When tetragonal YBaCuFeO5 in P4mm is calculated with revPBE, the net spin moment is 0.48 μB per atom.

When monoclinic In5ScN6 in Cm is calculated with DFT (PBEsol), the density is 6.411 g/cm^3, the average nearest-neighbor distance ⟨dNN⟩ is 2.131 Å, the lattice parameter a is 12.84 Å, the b is 3.528 Å, the cell length c is 8.303 Å and the conventional-cell β is 104.5 deg.

When monoclinic Y3AlSi6N8O6 in Cm (at the lattice parameters of Y3ScSi6N8O6) is calculated with DFT (PBE), the calculated bandgap energy is 2.32 eV.

When tetragonal Ba2TiSnO6 in P4/mmm (uniaxially strained by -1.2% along [001]) is calculated with rev-vdW-DF2, the calculated minimum direct energy gap is 2.907 eV.